the aqueous cleavage of the Ge-Ge bond of GeH2(GeH3)-GeH3 (a cluster model of germanium) by OH⁻, 3 further explicit waters, etchant at 1 mol/L, direct path with no adduct by DLPNO-CCSD(T)/CBS//B3LYP-D4 plus ωB97M-V/SMD solvation (remark: this method missed its lab check; ωB97M-V's barriers for Ge and SiGe are far above those from measured etch rates) -> Gibbs energy barrier at 25 °C (largest rise from the reactants or any minimum reached first) 112.3 kJ/mol, log10 of the Eyring rate per bond in s⁻¹ (25 °C, 1 mol/L of etchant) -6.9
the aqueous cleavage of the Si-O bond of SiF3-OH by OH⁻, 3 further explicit waters, etchant at 1 mol/L, associative path by ωB97M-V/C-PCM//B3LYP-D4 (remark: this method missed its lab check) -> Gibbs energy barrier at 25 °C (largest rise from the reactants or any minimum reached first) 73.0 kJ/mol, log10 of the Eyring rate per bond in s⁻¹ (25 °C, 1 mol/L of etchant) 0.0